First-principles data

O-adsorbed Pt(111) (θ = 22.5 O/nm², initially adsorbate-free surface), removal of one surface atom as Pt(g), cell area 0.80 nm² by RPBE//r²SCAN+rVV10 (remark: not checked against measurements; a rebuilt layer, which a real surface needn't reach; an upper bound) -> energy of removal at the most favourable site found, using surface ligands where any are needed 4.46 eV
AlN(10-10), with one F on each top Al and one H on each top N, after replacing 1.1 N per nm² by 3 F each, removal of one surface atom as AlF3(g), 0.93 nm² cell by RPBE//r²SCAN+rVV10 (remark: not checked against measurements; a rebuilt layer, which a real surface needn't reach; an upper bound) -> energy of removal at the most favourable site found, using surface ligands where any are needed 0.97 eV
F-adsorbed Cu(110) (θ = 5.6 F/nm², initially adsorbate-free surface), removal of one surface atom as CuF2(g), cell area 0.72 nm² by rev-vdW-DF2//r²SCAN+rVV10 (remark: not checked against measurements; an upper bound) -> energy of removal at the most favourable site found, using surface ligands where any are needed 3.92 eV
rearranged F-bearing amorphous Al₂O₃ surface at an adsorbed HF coverage of 5.4 nm⁻², removal of one surface atom as AlF3(g), cell area 1.11 nm² by rev-vdW-DF2//r²SCAN+rVV10 (remark: not checked against measurements; a rebuilt layer, which a real surface needn't reach; an upper bound; one patch of a glass that a learned potential made) -> energy of removal at the most favourable site found, using surface ligands where any are needed 3.07 eV
hydroxylated MgO(111), with 13.1 bridging OH per nm², after adsorbing 8.7 HF per nm², removal of one surface atom as H2O(g), 0.92 nm² cell by HSE06//r²SCAN+rVV10 (remark: not checked against measurements; a rebuilt layer, which a real surface needn't reach; an upper bound) -> energy of removal at the most favourable site found, using surface ligands where any are needed 0.84 eV
surface of amorphous InGaZnO₄, initially clean, on which O atoms at an areal density of 7.7 nm⁻² have each been replaced with 2 F, removal of one surface atom as ZnF2(g), cell area 1.16 nm² by r²SCAN+rVV10 (remark: not checked against measurements; a rebuilt layer, which a real surface needn't reach; an upper bound; one patch of a glass that a learned potential made) -> energy of removal at the most favourable site found, using surface ligands where any are needed 3.87 eV
O-adsorbed Ru(101̄0) (θ = 4.4 O/nm², initially adsorbate-free surface), removal of one surface atom as Ru(g), cell area 0.92 nm² by rev-vdW-DF2//r²SCAN+rVV10 (remark: not checked against measurements; an upper bound; r2SCAN+rVV10's magnetism here may be an artefact) -> energy of removal at the most favourable site found, using surface ligands where any are needed 8.12 eV
initially bare NiAl(110), after adsorbing 26.0 O per nm², removal of one surface atom as Ni(g), 0.92 nm² cell by RPBE//r²SCAN+rVV10 (remark: not checked against measurements; a rebuilt layer, which a real surface needn't reach; an upper bound) -> energy of removal at the most favourable site found, using surface ligands where any are needed 5.00 eV
Si₀.₅Ge₀.₅(100)-(2×1) with one H on each dimer atom, after exchanging 4.9 H per nm² for Cl, removal of one surface atom as GeCl(g), cell area 1.23 nm² by RPBE//r²SCAN+rVV10 (remark: not checked against measurements; an upper bound; one random arrangement of the alloy) -> energy of removal at the most favourable site found, using surface ligands where any are needed 3.77 eV
initially bare Ge(100), with buckled dimers (p(2×2)), after adsorbing 6.3 HBr per nm², removal of one surface atom as GeBr2(g), 1.28 nm² cell by HSE06//r²SCAN+rVV10 (remark: not checked against measurements; a rebuilt layer, which a real surface needn't reach; an upper bound) -> energy of removal at the most favourable site found, using surface ligands where any are needed 1.40 eV
Br-adsorbed Al(111) (θ = 3.6 Br/nm², initially adsorbate-free surface), removal of one surface atom as AlBr(g), cell area 0.83 nm² by RPBE//r²SCAN+rVV10 (remark: not checked against measurements; an upper bound) -> energy of removal at the most favourable site found, using surface ligands where any are needed 1.47 eV
Si(111), with one H on each top Si atom, after adsorbing 2.6 HF per nm², removal of one surface atom as SiF3(g), 1.15 nm² cell by rev-vdW-DF2//r²SCAN+rVV10 (remark: not checked against measurements; a rebuilt layer, which a real surface needn't reach; an upper bound) -> energy of removal at the most favourable site found, using surface ligands where any are needed 3.05 eV
low-quartz SiO₂(0001), initially bare with surface Si-O-Si linkages, after 1.4 O per square nanometer are each substituted with 2 F, removal of one surface atom as SiF4(g), cell area 1.44 nm² by RPBE//r²SCAN+rVV10 (remark: not checked against measurements; an upper bound) -> energy of removal at the most favourable site found, using surface ligands where any are needed 3.99 eV
initially bare diamond(100), with symmetric dimers (2×1), after adsorbing 2.0 F per nm², removal of one surface atom as CF(g), 1.01 nm² cell by RPBE//r²SCAN+rVV10 (remark: not checked against measurements; an upper bound; its electronic state is in doubt; r2SCAN+rVV10's magnetism here may be an artefact) -> energy of removal at the most favourable site found, using surface ligands where any are needed 7.69 eV
F/GaN(101̄0) with 6.1 F atoms nm⁻² adsorbed on the originally clean surface, removal of one surface atom as GaF3(g), cell area 0.99 nm² by HSE06//r²SCAN+rVV10 (remark: not checked against measurements; a rebuilt layer, which a real surface needn't reach; an upper bound) -> energy of removal at the most favourable site found, using surface ligands where any are needed 3.27 eV
rearranged form of fluorinated β-Ga2O3(010), with terminal F and bridging F, after replacing 0.7 O per nm² by 2 F each, removal of one surface atom as GaF3(g), cell area 1.37 nm² by HSE06//r²SCAN+rVV10 (remark: not checked against measurements; an upper bound) -> energy of removal at the most favourable site found, using surface ligands where any are needed 2.90 eV
Cl-adsorbed Pd(110) (θ = 18.7 Cl/nm², initially adsorbate-free surface), removal of one surface atom as Pd(g), cell area 0.86 nm² by rev-vdW-DF2//r²SCAN+rVV10 (remark: not checked against measurements; a rebuilt layer, which a real surface needn't reach; an upper bound; its electronic state is in doubt; r2SCAN+rVV10's magnetism here may be an artefact) -> energy of removal at the most favourable site found, using surface ligands where any are needed 3.91 eV
rearranged form of fluorinated wurtzite ZnO(10-10), with F, after adsorbing 4.5 HF per nm², removal of one surface atom as ZnF2(g), 1.34 nm² cell by rev-vdW-DF2//r²SCAN+rVV10 (remark: not checked against measurements; a rebuilt layer, which a real surface needn't reach; an upper bound) -> energy of removal at the most favourable site found, using surface ligands where any are needed 2.06 eV
4H-SiC(0001), with one H on each top Si atom, after adsorbing 1.0 HCl per nm², removal of one surface atom as SiCl(g), cell area 0.98 nm² by rev-vdW-DF2//r²SCAN+rVV10 (remark: not checked against measurements; a rebuilt layer, which a real surface needn't reach; an upper bound; on the hexagonally stacked one of this polytype's two terraces) -> energy of removal at the most favourable site found, using surface ligands where any are needed 9.26 eV
F/O/Mo(110) (21.5 F nm⁻² adsorbed after ½ ML O in threefold hollows with 2×1 order), removal of one surface atom as MoOF4(g), cell area 1.12 nm² by r²SCAN+rVV10 (remark: not checked against measurements; a rebuilt layer, which a real surface needn't reach; an upper bound) -> energy of removal at the most favourable site found, using surface ligands where any are needed 2.83 eV
Cl/GaAs(110) with 5.9 Cl atoms nm⁻² adsorbed on the originally clean surface, removal of one surface atom as GaCl3(g), cell area 1.35 nm² by rev-vdW-DF2//r²SCAN+rVV10 (remark: not checked against measurements; a rebuilt layer, which a real surface needn't reach; an upper bound) -> energy of removal at the most favourable site found, using surface ligands where any are needed 3.41 eV
initially clean InP(110) with 2.0 adsorbed HBr molecules per nm², removal of one surface atom as InBr(g), cell area 1.47 nm² by r²SCAN+rVV10 (remark: not checked against measurements; an upper bound) -> energy of removal at the most favourable site found, using surface ligands where any are needed 3.12 eV
initially bare amorphous HfO₂ surface at an adsorbed HBr coverage of 2.5 nm⁻², removal of one surface atom as H2O(g), cell area 1.20 nm² by RPBE//r²SCAN+rVV10 (remark: not checked against measurements; a rebuilt layer, which a real surface needn't reach; an upper bound; one patch of a glass that a learned potential made) -> energy of removal at the most favourable site found, using surface ligands where any are needed 0.73 eV
Cl-adsorbed Ni(111) (θ = 6.4 Cl/nm², initially adsorbate-free surface), removal of one surface atom as Ni(g), cell area 0.62 nm² by RPBE//r²SCAN+rVV10 (remark: not checked against measurements; an upper bound; its electronic state is in doubt) -> energy of removal at the most favourable site found, using surface ligands where any are needed 4.59 eV